Ti2NbMoSe8 in P1, no. 1, Bi atom occupying a Se lattice site (BiSe) (site 1 of 4), 1 in 32 / PET-OMAD-S (machine-learned potential) (remark: doubtful: it includes the strain energy of another functional's geometry) / ΔE_sub 1.42 eV
2H-MoTe2, P atom occupying a Mo lattice site (PMo), 1 in 8 / r2SCAN+rVV10 / ΔE_sub 2.95 eV
Ca2SnGeTe4 in P2/m, Pb substituting for Sn, 1 in 4 / WC (remark: doubtful: it includes the strain energy of another functional's geometry) / ΔE_sub -0.18 eV
YScPt in P31m, no. 157, Hf atom occupying an Y lattice site (HfY), 1 in 9 / OFR2 (remark: doubtful: it includes the strain energy of another functional's geometry) / ΔE_sub 0.59 eV
cubic GaP, Cr atom occupying a Ga lattice site (CrGa), 1 in 27 / GGA-PBEsol (remark: doubtful) / ΔE_sub 1.65 eV
ordered Mg0.4Cd0.6Se0.4Te0.6 in Cm, no. 8, Bi atom occupying a Te lattice site (BiTe) (site 2 of 3), 1 in 9 / r²SCAN (remark: doubtful) / ΔE_sub 2.25 eV
LaYP2 in P4/mmm, no. 123, Ba atom occupying an Y lattice site (BaY), 1 in 8 / vdW-DF-cx (remark: doubtful: it includes the strain energy of another functional's geometry) / ΔE_sub 1.78 eV
cinnabar-type HgO, Ir atom occupying a Hg lattice site (IrHg), 1 in 12 / r2SCAN+rVV10 (remark: doubtful) / ΔE_sub 2.08 eV
GaS in R-3m, Ni substituting for S, 1 in 14 / vdW-DF2 / ΔE_sub 2.54 eV
Cu4Zn3 in I4/mmm, Mg substituting for Zn (next to 6 Cu and 8 Zn), 1 in 15 / GGA-PBEsol / ΔE_sub 0.03 eV
InGa2P3 in P3m1, no. 156, Cd atom occupying a Ga lattice site (CdGa) (site 3 of 4), 1 in 12 / HSE06 (remark: doubtful: it includes the strain energy of another functional's geometry) / ΔE_sub 1.70 eV
MgB4 in Pnma, no. 62, Be atom occupying a Mg lattice site (BeMg), 1 in 8 / r²SCAN / ΔE_sub 1.64 eV
MnAl in Pm-3m, no. 221, Re atom occupying an Al lattice site (ReAl), 1 in 16 / r²SCAN / ΔE_sub 0.60 eV
C15 TiCo2, As atom occupying a Ti lattice site (AsTi), 1 in 8 / WC (remark: doubtful: it includes the strain energy of another functional's geometry) / ΔE_sub 1.92 eV
L12 AuCu3 in Pm-3m, In substituting for Au, 1 in 8 / HSE06 (remark: doubtful) / ΔE_sub 0.31 eV
PdWP2 in P63/mmc, no. 194, C atom occupying a P lattice site (CP), 1 in 16 / r2SCAN+SOC (remark: doubtful: it includes the strain energy of another functional's geometry) / ΔE_sub 2.01 eV
Pd2AgS3 in P-3m1, no. 164, Te atom occupying a S lattice site (TeS), 1 in 18 / rev-vdW-DF2 (remark: doubtful: it includes the strain energy of another functional's geometry) / ΔE_sub 0.45 eV
HfNiSi2 in P4/nmm, no. 129, Fe atom occupying a Ni lattice site (FeNi), 1 in 8 / r²SCAN / ΔE_sub 0.66 eV
RuIrCuAl in P4mm, no. 99, Pd atom occupying a Cu lattice site (PdCu), 1 in 8 / r2SCAN-L (remark: doubtful: it includes the strain energy of another functional's geometry) / ΔE_sub -0.32 eV
SrPdSi in P213, no. 198, Pt atom occupying a Pd lattice site (PtPd), 1 in 16 / SevenNet-0 (machine-learned potential) / ΔE_sub -0.70 eV
Si8C5Ge3 in Cm, no. 8, P atom occupying a Ge lattice site (PGe) (site 1 of 3), 1 in 6 / GGA-PBEsol (remark: doubtful: it relaxed to a cell whose proportions differ from the given one's by over 8%) / ΔE_sub -0.66 eV
PdSn4 in C2/m, no. 12, Au atom occupying a Pd lattice site (AuPd), 1 in 6 / GGA-PBEsol / ΔE_sub 0.79 eV
MgTa3B8 in P6/mmm, no. 191, Ag atom occupying a Mg lattice site (AgMg), 1 in 4 / PET-OMAD-S (machine-learned potential) / ΔE_sub 2.51 eV
YGe in Pnma, no. 62, Sb atom occupying a Ge lattice site (SbGe), 1 in 16 / AM05 (remark: doubtful: it includes the strain energy of another functional's geometry) / ΔE_sub 0.23 eV